formula  symmetry  theory  result
Pd9CuAg2  P4/mmm  r²SCAN  formation energy from the elements 0.0 eV atom⁻¹
GeIn2La  P4mm  r²SCAN  number of 5d electrons per lanthanum atom in filled states 2.2; band center ε_5d − EF of occupied La states -2.21 eV; number of 4f electrons per lanthanum atom in filled states 0.2; band center ε_4f − EF of occupied La states -1.45 eV; number of 5s electrons per indium atom in filled states 1.1; band center ε_5s − EF of occupied In states -5.22 eV